Simulation summary

| crystal | symmetry | case | functional | remark | result |
|---|---|---|---|---|---|
| SiO2 on 3C-SiC(001) | - | O atom (bonded to 1 H at 0.96 Å and 1 Si at 1.61 Å with an angle of 120°; 3.5 Å into the amorphous SiO2 from the interface) in a stack | PBEsol ΔSCF on HSE06 geometries | atoms' shifts narrowly missed their lab check; one small model of the interface | O 1s CLS vs. mean BE inside a-SiO2 0.18 eV; ΔEB(O 1s, initial state) relative to the amorphous SiO2 interior mean -0.31 eV; O 1s binding-energy shift due to final-state effects (reference: average line inside the amorphous SiO2 film) 0.49 eV |
| a-InGaZnO4 terminated by OH at an areal density of 6.9 nm⁻² | - | band of the Ga-O stretch of OH bonded to Ga and Ti (one mode per cell) at the reacting site after the step O-H* + TiCl4 → O-TiCl3* + HCl, cell area 1.2 nm² | r²SCAN+rVV10 | such values missed their lab check in r2SCAN+rVV10; one small patch, and a learned potential made the glass; the product may have lower forms | harmonic frequency ω 495 cm⁻¹ |
| amorphous In-Ga-Zn oxide (In:Ga:Zn = 3:1:1) | - | O atom (bonded to 2 In and 2 Zn at 1.98 to 2.13 Å), defect-free, quenched sample 5 | LAK on r²SCAN geometries | such values missed their lab check; a learned potential made the glass | nuclear quadrupole coupling constant C_Q of ¹⁷O -1.76 MHz |
| Ca-doped GaN (P63mc, 2.78% of Ga sites substituted, 1.2×10²¹ cm⁻³) | - | neutral dopants arranged periodically, fixed undoped r2SCAN cell, without spin-orbit interaction | DFT (r2SCAN) | not checked against measurements; its carriers are neither clearly free nor bound | total moment μ_tot per dopant 1 μB; Ca magnetic moment 0.04 μB; magnetic moment on the nearest neighbors of Ca 0.46 μB |
| near-interfacial V_O defect with one H atom added, a-HfO2 on a-InGaZnO4 | - | distance from interface 1 into the amorphous InGaZnO4: 0.8 Å | HISS | one site in one model; one charge is only metastable; the glass itself may hold the carrier; the passivant doesn't stay bonded at the defect; includes a wider rearrangement of the stack; the same calculation in HSE06 missed its lab check | trap energy ET − EV for the +3/+1 transition, with respect to the a-InGaZnO4 valence band 4.20 eV |
| germanium (space group Fd-3m) substitutionally doped with zinc to 3.4×10²⁰ atoms/cm³ (0.781 atomic percent) | - | neutral dopants arranged periodically, fixed undoped r2SCAN cell, without spin-orbit interaction, Ec evaluated at L | DFT (r2SCAN) | not checked against measurements | energy shift of the top of the valence band on doping, with the cores of the host atoms lined up 0.127 eV; retained spectral weight at the valence band maximum (VBM) 89 %; fraction of the valence band edge state on zinc 3.0 %; CBM shift upon doping, with host-core alignment 0.041 eV; Bloch character retained by the conduction band edge 97 %; projection of the CBM state onto Zn 0.2 % |
| HfO4Zr | Pc, no. 7 | (Sc(Hf) + H(i)) complex, net spin moment: 1 μB for charge -1, 0 μB for charge -2 | hybrid DFT (HSE06) | one charge is never the lowest (negative U); such energies were too low in their lab check | vertical optical ionization energy, electron to the conduction band, initial charge state -2 4.82 eV |
| bare Rh(111) | - | ordered monolayer of the carboxylic acid C7HF5O2 (R-COOH → RCOO* + ½ H2, R = pentafluorophenyl), 3.22 molecules per nm², 2 per cell | r²SCAN+rVV10 on rev-vdW-DF2 geometries | this kind of calculation missed its lab check; such changes were mostly too negative | work function change upon coating 0.01 eV |
| amorphous mixed oxide of indium, gallium and zinc in the atomic proportions 3:2:1 | - | In atom (bonded to 6 O; 3.83 Å from the defect) at an O vacancy holding one H (charge +1; as H on metal; the missing O was bonded to 2 In and 1 Ga; nearest metals In at 1.9 Å, In at 2.1 Å, Ga at 2.7 Å, Ga at 3.1 Å and Ga at 3.4 Å) | LAK on r²SCAN geometries | such values missed their lab check, which had only other elements; a learned potential made the glass | ¹¹⁵In C_Q -132 MHz |
| N2OSi2 | Cmc2_1, no. 36 | Ni(Si) center, charge 0, spin 2, about C1 symmetry, nucleus: Ni with 1 O at 1.77 Å and 3 N at 1.84 to 1.90 Å, part of the defect and with the most spin | r²SCAN on HSE06 geometries | not checked against measurements | eQV_zz/h for ⁶¹Ni -21.3 MHz |
| cubic BN | - | B(N) center, net spin moment: 2 μB for charge 0, 1 μB for charge -1 | DD-r²SCAN | the spin is unsure | E(0/−1) - E_VBM 2.94 eV; E_CBM - E(0/−1) 3.74 eV |
| MoO2Br2 adsorbed on the Si-terminated (110) face of Mo3Si after preadsorption of 7.4 CH3 species per nm² | - | surface cell area 1.35 nm² | RPBE//rev-vdW-DF2 | the same calculation in rev-vdW-DF2 missed its lab check on clean surfaces; the surface itself rearranges; the layer rearranges into a higher form than its reference, and a lower one may exist; the layer has a lower arrangement that the search missed | adsorption energy, with more negative values meaning stronger binding 2.62 eV |
| AlAs | F-43m, no. 216 | uniaxial strain εzz, z ⊥ (100), εxx = εyy = εxy = 0 | DFT (r2SCAN) | - | strain energy at 36% tensile strain 805.7 meV/atom; strain energy at 39% tensile strain 911.6 meV/atom; strain energy at 42% tensile strain 1016.6 meV/atom; strain energy at 45% tensile strain 1119.6 meV/atom |
| IrO2 | P4_2/mnm, no. 136 | Be dissolved, rich limits from the elemental reference phases or the onset of spontaneous vacancy formation, neglecting secondary compound phases | DFT (r2SCAN) | this method missed its lab check; this route is in doubt | Ir-rich equilibrium activation enthalpy of diffusion via V_Ir, with its most stable site as the zero of energy 7.61 eV; equilibrium activation energy for diffusion by the Ir vacancy mechanism, relative to its most stable site (O-rich limit) 4.76 eV |
| iridium interstitial in amorphous SrTiO3 | - | in charge state 0, mean value across supercells | DFT (r2SCAN) | a learned potential made the glass | atoms-in-molecules charge of Ir at the migration TS 0.16 e; total magnetic moment at the transition state of migration 1 μB; nearest-neighbor distance of Ir at the transition state of migration 1.96 angstrom; E_strain(TS) of the amorphous host, migration 2.85 eV |
| reaction 3 MoO2Br2(g) + 4 SiH4(g) → Mo(s) + 2 MoOBr3(g) + 4 SiO(g) + 8 H2(g) | - | - | r²SCAN+rVV10//rev-vdW-DF2 | this method missed its lab check, putting depositions too far uphill | electronic energy change of the reaction, ΔE 6.88 eV; Gibbs free energy change at 200 °C for gaseous reactants and products each at 1 bar 2.10 eV; Gibbs free energy change at 300 °C for gaseous reactants and products each at 1 bar 1.18 eV; Gibbs free energy change at 400 °C for gaseous reactants and products each at 1 bar 0.25 eV |
| H-terminated Ge(100)-(2×1) (one H per dimer atom) | - | etch step (*Ge)2(*GeH)GeBr + Br2(g) → (*Ge)2GeBr2 + *GeHBr (Br2 breaking the Ge-Ge dimer bond), 1.28 nm² surface cell | r²SCAN+rVV10 | - | change in perpendicular dipole moment per cell from the starting surface to the end of the step (positive towards the vacuum, any evolved gas removed) -0.18 e Å |
| SiO2(101) (α-cristobalite, 4.9 single silanols/nm²) | - | band of the torsion of OH bonded to Si (mixed with the bend of OH bonded to Zr; one mode per cell) at the reacting site before the step Zr-O-H* + Hf(NMe2)4 → Zr-O-Hf(NMe2)3* + HNMe2 (earlier: ZrCl4 binds at O-H and loses Cl as HCl, then H2O replaces the grafted group's Cl with OH, releasing HCl (three times)), cell area 1.6 nm² | r²SCAN+rVV10 | such values missed their lab check in r2SCAN+rVV10 | harmonic frequency ω 833 cm⁻¹; harmonic frequency with H replaced by D 601 cm⁻¹ |
| B diffusion along the Σ19 (116)[1-10] symmetric tilt grain boundary in bcc W | - | - | DFT-PBEsol | the same calculation in r2SCAN missed its lab check; may depend on the cell's width | boron interstitial migration energy in the [33-1] direction 3.68 eV |
| β-Si3N4(0001) terminated with 6.0 NH2 and 6.0 NH groups per nm² | - | reaction N-H* + N-Al(NH2)2* → (N)2Al(NH2)* + NH3 (condensation; following N-H* + AlMe3 → N-AlMe2* + CH4 and then N-AlMe2* + NH3 → N-AlMe(NH2)* + CH4 and then N-AlMe(NH2)* + NH3 → N-Al(NH2)2* + CH4; the grafted Al is bonded to one N and two NH2 of the surface), 1.50 nm² supercell | rev-vdW-DF2//r²SCAN+rVV10 | not checked against measurements | activation energy Ea 0.52 eV; reverse barrier height measured from the adsorbed product state 0.07 eV |
| clean diamond(100)-(2×1) surface with symmetric dimers | - | etch step CHF3(g) → CF2 (near the surface, with no covalent bond to it) + F (on 1 C) + H (on 1 C) (CHF3 breaking its C-F bond), 1.01 nm² surface cell | r²SCAN+rVV10 | not checked against measurements; other bonds change too; r2SCAN+rVV10's magnetism here may be an artefact | ΔE‡ relative to the adsorbed reactants 1.71 eV; transition-state energy relative to the separated reactants 1.43 eV; back-reaction barrier 2.14 eV; overall forward barrier (maximum energy rise between any two states in reaction order) 1.71 eV |
| amorphous In-Ga mixed oxide with a molar In-to-Ga ratio of 2:1 | - | O atom (bonded to 3 In and 1 Ga at 2.02 to 2.28 Å), non-defective cell, melt-quench realization 7 | r²SCAN with semicore states | such values missed their lab check; a learned potential made the glass | nuclear quadrupole coupling constant C_Q of ¹⁷O 1.94 MHz |
| gaseous Zr(NHtBu)(OMe)3 | - | name: (tert-butylamido)trimethoxozirconium | binary-encounter-Bethe (BEB) theory on Hartree-Fock orbitals with an ωB97M-V threshold | not checked against measurements | total EI cross section (10 eV) 0.369 Å²; total EI cross section (12 eV) 0.839 Å²; total EI cross section (15 eV) 3.11 Å²; total EI cross section (20 eV) 8.99 Å²; total EI cross section (30 eV) 18.4 Å²; total EI cross section (50 eV) 26.9 Å² |
| cubic Y2O3 | Ia-3 | Hf on Y's site next to Si on Y's site, in its lowest form at each charge | hybrid DFT (HSE06) | not checked against measurements | charge-state -1 relaxation volume, Fermi level pinned to the valence band edge -0.7 Å3; Ω_rel for q = -1 with EF at the conduction-band minimum -5.4 Å3 |
| α-BeO | - | diffusion of Be-site Mg via Be vacancies, path: the lowest for long-range travel within one plane, charge -2 | DFT-PBEsol | a rival form or path lies close; not checked against measurements | minimum eigenvalue of ΔPij = Pij(saddle) − ⟨Pij(ground state)⟩, averaged over orientations, P being the elastic dipole tensor (positive for expansion) -6.1 eV; middle eigenvalue of ΔP = P_saddle − ⟨P_ground state⟩, with ⟨ ⟩ the average over orientations (positive for lattice expansion) 0.3 eV; largest principal value of the saddle-point elastic dipole tensor relative to the orientationally averaged ground-state dipole tensor (positive for lattice expansion) 4.8 eV |
| rutile O2Sn | - | (Ta(Sn) + Zn(Sn)) complex, charge +1, spin 1, about C1 symmetry, nucleus: Zn with 4 O at 1.94 to 2.22 Å, part of the defect, 2.31 Å from the atom with the most spin | PBEsol on HSE06 geometries | not a gapped ground state in this method; the isotropic part lacks core polarization | isotropic hyperfine coupling constant of ⁶⁷Zn -8.16 MHz; ⁶⁷Zn dipolar hyperfine coupling T (A∥ = a_iso + 2T) 1.04 MHz |
| gas-phase ligand-exchange reaction MoF5 + BCl3 → MoClF4 + BCl2F | - | - | CCSD(T)//ωB97X-D3(BJ) | not checked against measurements | enthalpy change of the reaction at 298 K -67.8 kJ mol⁻¹ |
| ZrSSe (S-Zr-Se from the bottom) on SnS2 bilayer midway between AbC AcB and AbC BaC stacking | - | sites labeled bottom to top, uppercase for anions and lowercase for cations, strained to the same lattice parameter | optB86b-vdW | not checked against measurements; sensitive to the choice of valence shells | E − E(AbC AcB) 7.00 meV per unit cell; van der Waals gap (distance between facing atomic planes) 3.077 angstrom |
| amorphous Nb2O5 | - | reaction Nb-O + HF → Nb-F + H-O of one molecule with one Nb-O bond, at one 1.79 Å bond picked for a low transition state, with the attacked Nb bonded to 6 O, and the leaving O to 2 Nb at an angle of 144° to the bond, before the molecule comes | r²SCAN+rVV10 | a learned potential made the glass | net Bader charge of the niobium atom under attack 2.87 e; Bader charge on the leaving O atom -1.08 e |
| clean Al(111) | - | reaction SiH2Cl2 → SiH2Cl* + Cl* (dissociative adsorption), 1.10 nm² surface cell | transition-state theory on r²SCAN+rVV10 | this method missed its lab check on barriers; a higher saddle may lie on the way; a lower path may exist | log10 of the rate constant in s⁻¹ from the adsorbed state at 300 °C 3.6; log10 of the rate constant in s⁻¹ from the adsorbed state at 400 °C 5.0 |
| Y-alloyed layered hexagonal AlN (buckling fixed at zero) with an overall Y cation fraction of 16.7% and doped and undoped layers alternating along the c axis | - | σ = 0, Al40Y8N48 supercell | DFT (LDA) | not checked against measurements | energy relative to the wurtzite phase 216.8 meV per formula unit |
| AlSb | F-43m | interstitial Pd, with the pure elements as reservoirs | rev-vdW-DF2 with HSE06 band edges | a lower state may be missing; not checked against measurements | defect formation energy with EF halfway between the VBM and CBM 0.26 eV; energetically most favorable charge state, Fermi level halfway between VBM and CBM 0.00 e |